Simulation summary

When an In atom (bonded to 6 O; 3.40 Å from the defect) at interstitial H (charge +1; as a hydroxyl; nearest metals Ga at 2.5 Å, Zn at 2.7 Å, In at 2.9 Å, Ga at 3.0 Å and In at 3.0 Å) in amorphous InGaZnO$_{4}$ with a low mass density of 5.24 g cm⁻³ is calculated with DFT (r2SCAN) (remark: not checked against measurements; a learned potential made the glass; without the cell's charged background, about 0.2 eV higher per unit of positive charge; with the core hole its sign may differ), the initial-state In 1s core-level shift (CLS) from the mean In binding energy in the defect-free film is 0.15 eV and the In 1s binding energy shift without final-state effects, relative to the same atom in the absence of the defect is 0.05 eV.